Calculated properties

At the r²SCAN level, SnGaAgSc [Pmmm, #47] shows a plasma frequency of 5.71 eV, a rms Fermi velocity of 8.52 ×10⁵ m/s, a resistivity times mean free path of 13.5 ×10⁻¹⁶ Ω m², a lowest plasma frequency of 5.57 eV, a highest plasma frequency of 5.98 eV and a resistivity times mean free path along best axis of 11.5 ×10⁻¹⁶ Ω m².
At the r²SCAN level, Zn₄Pt₃Ni₂ [C2/m, #12] shows a plasma frequency of 4.67 eV, a rms Fermi velocity of 5.34 ×10⁵ m/s, a resistivity times mean free path of 13.5 ×10⁻¹⁶ Ω m², a lowest plasma frequency of 4.24 eV, a highest plasma frequency of 5.29 eV and a resistivity times mean free path along best axis of 11.8 ×10⁻¹⁶ Ω m².